Task: estimate the DFT-PBEsol result for a (110) film of Si2N2O (about 9 Å thick, with Sb for the outermost N).
Answer: mean NN distance 1.752 Å, out-of-plane distance between the outermost atoms 9.992 Å and distance from a substituent to the closest unsubstituted atom of the slab 2.547 Å

Q: What does r2SCAN+D3(BJ) give for a sheet of HfTaS2Te2 [P2/m] (2 layers)?
A: The DOS within ~0.2 eV of EF is 0.480 states/eV per atom.

Q: What does DFT (LDA) give for Ni₄GeSi₃ [Amm2, orthorhombic] (remark: doubtful: it includes the strain energy of another functional's geometry)?
A: The heat of formation is -0.47 eV per atom.

Q: What does BLYP give for a (001) slab of W₂Mo [I4/mmm, tetragonal] (18.9 Å film)?
A: The DOS within ~0.2 eV of EF is 0.813 states/eV per atom.